Calculations on rhombohedral KCd(NO2)3 (R3, No. 146) with HSE06 yield a theoretical lowest direct bandgap of 4.08 eV. Calculations on rhombohedral KZn4P3 (R-3m, No. 166) with HSE06 yield a theoretical lowest direct bandgap of 1.42 eV. With HSE06, we obtain for orthorhombic K2NaAlP2 (Ibam, No. 72) a theoretical lowest direct bandgap of 2.62 eV, a density of 2.08 g/cm3 and a decomposition energy ΔEd (compound minus competing phases) of -57 meV per atom. In experiments on K2NaAlP2 (phase not stated), the density is 2.1 g/cm³ (orthorhombic, X-ray density). With r2SCAN+U, we obtain for cubic ZnMo2O4 (Fd-3m, No. 227) a theoretical lowest direct bandgap of 2.59 eV. With r2SCAN+U, we obtain for rhombohedral NiSn(BO3)2 (R-3, No. 148) a theoretical lowest direct bandgap of 4.28 eV. With HSE06+D3, we obtain for rhombohedral ZrSnO3 (R-3, No. 148) a theoretical lowest direct bandgap of 3.70 eV, a theoretical fundamental gap including spin–orbit effects of 2.80 eV, a density of 5.16 g/cm3 and a decomposition energy ΔEd (compound minus competing phases) of 187 meV per atom. Calculations on defect chalcopyrite ZnAl2Te4 with HSE06 yield a theoretical lowest direct bandgap of 2.53 eV and a theoretical fundamental gap including spin–orbit effects of 2.23 eV. Calculations on triclinic Cu2ZnSiSeS3 (P1, No. 1) with HSE06 yield a theoretical lowest direct bandgap of 2.68 eV and a theoretical fundamental gap including spin–orbit effects of 2.67 eV.